cubic Co2Tl2O7 (110) surface (No. 227); r²SCAN; surface energy 1.05 J/m²
RbZnP (P63/mmc), (11-21) surface; r²SCAN; surface energy 0.47 J/m²
triclinic ZrUY2N5H (2-10) surface (No. 1); r²SCAN; surface energy 0.87 J/m²
GaAl4N5 (P21), (10-3) surface; r2SCAN+rVV10; surface energy 2.50 J/m²